Calculated properties

| compound | system | theory | remark | transition level ε(0/-) measured down from the CBM [eV] | transition level ε(-/2-) measured down from the CBM [eV] | transition level ε(0/-) measured from the VBM [eV] | transition level ε(-/2-) measured from the VBM [eV] |
|---|---|---|---|---|---|---|---|
| interstitial O in amorphous Ga-Zn oxide (Ga:Zn = 1:2) | at a site where it rests at charge 0 as a peroxide ion, with O bonded to Ga at 1.86 Å, Zn at 2.09 Å, and O bonded to Zn at 1.91 Å, Zn at 2.12 Å | HSE06 | a learned potential made the glass; not checked against measurements, and a related check on crystals missed; a single hole may be bound too weakly; one site in one model; includes a lasting rearrangement of the glass; a lower form of another sort isn't counted | 1.05 | 1.70 | 1.71 | 1.06 |